GFN1-xTB (tight binding) predicts that ordered NbS0.5Se1.5 [No. 156] has an electronic density of states near the Fermi level (within about 0.2 eV) of 1.427 states/eV per atom.
LDA (VWN) gives Ga2GeTe4 [No. 166] an electronic density of states near the Fermi level (within about 0.2 eV) of 0.428 states/eV per atom.
GGA-PBEsol predicts that GeSi3Sn2 [No. 44] ((001)-plane biaxial strain: +0.5%) has a maximum first-shell bond length around germanium of 2.612 Å and an εzz (z normal to the (001) plane) of -0.441 %.
GGA-PBE predicts that BaO6PbSn2 [No. 123] has an electron band mass of 0.20 mₑ.